DFT results

Calculations on Ge3Si [P-4m2] (+3% uniaxial strain along [001], other dimensions held) with Tersoff (force field) yield an energy relative to the unstrained cell of 8.332 meV/atom and a uniaxial stress, positive in tension of 3.989 GPa.
With LDA, we obtain for PbCdSnS<sub>3</sub> [P3m1] (-0.75% equibiaxial strain in (0001)) an energy relative to the unstrained cell of 0.826 meV/atom and a mean in-plane stress, positive in tension of -0.750 GPa.
With PET-MAD-S 1.6+D3(BJ) (machine-learned potential), we obtain for Zn4SSe3 [I-42m] (+2% uniaxial strain along [001], other dimensions held) an energy relative to the unstrained cell of 2.521 meV/atom and a uniaxial stress, positive in tension of 1.837 GPa.
Calculations on In<sub>2</sub>GeTe [I-42d] (-0.8% equibiaxial strain in (001)) with vdW-DF-cx yield an energy relative to the unstrained cell of 0.508 meV/atom and a mean in-plane stress, positive in tension of -0.452 GPa.
With PBEsol, we obtain for monoclinic Cu2GeS3 [Cc] (+0.5% biaxial strain in the (010) plane) an energy relative to the unstrained cell of 0.430 meV/atom and a mean in-plane stress, positive in tension of 0.766 GPa.
With r2SCAN, we obtain for AgZnVO<sub>4</sub> [I-4] (+1.6% equibiaxial strain in (100)) an energy relative to the unstrained cell of 1.663 meV/atom and a mean in-plane stress, positive in tension of 1.098 GPa.
With PET-OMat-S (machine-learned potential), we obtain for Pb3SnSeTe3 [P4/mmm] (+3% biaxial strain in the (001) plane) an energy relative to the unstrained cell of 17.65 meV/atom and a mean in-plane stress, positive in tension of 2.631 GPa.
Calculations on ScAu4 [I4/m] (+2.4% uniaxial strain along [110]) with PET-OMat-S (machine-learned potential) yield an energy relative to the unstrained cell of 2.982 meV/atom and a uniaxial stress, positive in tension of 2.176 GPa.
With PBEsol, we obtain for Ga<sub>3</sub>AlPN<sub>3</sub> [Pm] (+0.8% [100] uniaxial strain) an energy relative to the unstrained cell of 0.714 meV/atom and a uniaxial stress, positive in tension of 2.195 GPa.
Calculations on AcSBr [P4/nmm] (+2.4% [001] uniaxial strain) with vdW-DF2 yield an energy relative to the unstrained cell of 3.906 meV/atom and a uniaxial stress, positive in tension of 1.574 GPa.
Calculations on GaS [R3m] (+1.5% biaxial strain in the (0001) plane) with r²SCAN+D4 yield an energy relative to the unstrained cell of 4.250 meV/atom and a mean in-plane stress, positive in tension of 2.049 GPa.
With r²SCANh, we obtain for Hg<sub>3</sub>ZnSe<sub>4</sub> [R3m] (under biaxial strain of +2% in the (11-20) plane, other dimensions fixed) an energy relative to the unstrained cell of 8.211 meV/atom and a mean in-plane stress, positive in tension of 2.263 GPa.
Calculations on α-silicon nitride (shear strain of +4.5% between the [0001] and [11-20] directions) with PBEsol yield an energy relative to the unstrained cell of 8.209 meV/atom and a shear stress of 5.560 GPa.
With optB86b-vdW, we obtain for YRu<sub>2</sub>GeSi [I4mm] (+3% equibiaxial strain in (001)) an energy relative to the unstrained cell of 24.77 meV/atom and a mean in-plane stress, positive in tension of 7.717 GPa.
With MACE-MPA-0 (machine-learned potential), we obtain for Pd<sub>7</sub>Cd [Fm-3m] (-2.4% [110] uniaxial strain) an energy relative to the unstrained cell of 4.048 meV/atom and a uniaxial stress, positive in tension of -3.591 GPa.
Calculations on Ta<sub>2</sub>NbCN<sub>2</sub> [Pm] (shear strain of +3% between the [100] and [010] directions) with PET-OMat-S (machine-learned potential) yield an energy relative to the unstrained cell of 5.007 meV/atom and a shear stress of 4.542 GPa.
With r2SCAN, we obtain for NiAs-type barium oxide [P6<sub>3</sub>/mmc] (+2.4% [1-100] uniaxial strain) an energy relative to the unstrained cell of 2.745 meV/atom and a uniaxial stress, positive in tension of 1.794 GPa.
Calculations on B6P2AsSb3 [P3m1] (-0.8% biaxial strain in the (10-10) plane) with LDA yield an energy relative to the unstrained cell of 1.968 meV/atom and a mean in-plane stress, positive in tension of -2.663 GPa.
Calculations on monoclinic zirconium molybdate [C2/c] ([010] axis strained by -2.4%, remaining dimensions unchanged) with PBEsol yield an energy relative to the unstrained cell of 2.708 meV/atom and a uniaxial stress, positive in tension of -2.874 GPa.
Calculations on InGa<sub>3</sub>Te<sub>2</sub>Se<sub>2</sub> [R3m] (under biaxial strain of +1% in the (0001) plane, other dimensions fixed) with r²SCAN+D3(BJ) yield an energy relative to the unstrained cell of 1.779 meV/atom and a mean in-plane stress, positive in tension of 0.972 GPa.
Calculations on L12 Fe3Ga [Pm-3m] (+4.5% shear strain between [001] and [110]) with PET-OMat-S (machine-learned potential) yield an energy relative to the unstrained cell of 8.513 meV/atom and a shear stress of 4.981 GPa.
With r2SCAN, we obtain for NaCaLaF<sub>6</sub> [P3] (-1% equibiaxial strain in (0001)) an energy relative to the unstrained cell of 1.061 meV/atom and a mean in-plane stress, positive in tension of -1.296 GPa.
Calculations on hcp aluminum (shear strain of +2.4% between the [1-100] and [0001] directions) with PET-OMAD-S (machine-learned potential) yield an energy relative to the unstrained cell of 0.381 meV/atom and a shear stress of 0.268 GPa.
Calculations on L12 PtPd<sub>3</sub> (-1% equibiaxial strain in (001)) with EAM (force field) yield an energy relative to the unstrained cell of 1.826 meV/atom and a mean in-plane stress, positive in tension of -2.030 GPa.
With r2SCAN, we obtain for Si6GeC5 [P31m] (+3% shear strain between [1-100] and [0001]) an energy relative to the unstrained cell of 4.212 meV/atom and a shear stress of 3.821 GPa.
With PET-MAD-S 1.6 (machine-learned potential), we obtain for SrPdF<sub>6</sub> [Fm-3m] (under biaxial strain of +3% in the (001) plane, other dimensions fixed) an energy relative to the unstrained cell of 13.70 meV/atom and a mean in-plane stress, positive in tension of 3.337 GPa.
Calculations on TaPt [P4/nmm] (under biaxial strain of +3% in the (100) plane, other dimensions fixed) with EAM (force field) yield an energy relative to the unstrained cell of 37.20 meV/atom and a mean in-plane stress, positive in tension of 11.03 GPa.
Calculations on infinite-layer LaNiO<sub>2</sub> (under biaxial strain of -2.4% in the (001) plane, other dimensions fixed) with HSE06 (remark: doubtful) yield an energy relative to the unstrained cell of 21.48 meV/atom and a mean in-plane stress, positive in tension of -11.30 GPa.
Calculations on L10 PtMn (+0.8% [001] uniaxial strain) with r2SCAN yield an energy relative to the unstrained cell of 0.348 meV/atom and a uniaxial stress, positive in tension of 1.067 GPa.
With optB88-vdW, we obtain for tetragonal SrHfO3 [I4/mcm] (+2% biaxial strain in the (001) plane) an energy relative to the unstrained cell of 9.728 meV/atom and a mean in-plane stress, positive in tension of 5.804 GPa.
With r²SCAN+D3(BJ), we obtain for Hf<sub>2</sub>PtSe<sub>3</sub>Te<sub>3</sub> [Cm] (-3% [010] uniaxial strain) an energy relative to the unstrained cell of 8.049 meV/atom and a uniaxial stress, positive in tension of -3.232 GPa.
With PBEsol, we obtain for Hf<sub>3</sub>TiO<sub>8</sub> [C2/m] (-0.8% equibiaxial strain in (001)) an energy relative to the unstrained cell of 1.465 meV/atom and a mean in-plane stress, positive in tension of -2.459 GPa.